Simulation summary

## G-La2Si2O7 in P21/c
r²SCAN results
ΔEf: -3.48 eV atom⁻¹

## indium vanadate-V
r²SCAN results
ΔEf: -2.22 eV atom⁻¹

## tetragonal GaFeMgO4 in #91
r2SCAN+U results
ΔEf: -2.29 eV atom⁻¹

## Bi2CuFeO6 in R3
r2SCAN+U results
ΔEf: -1.27 eV atom⁻¹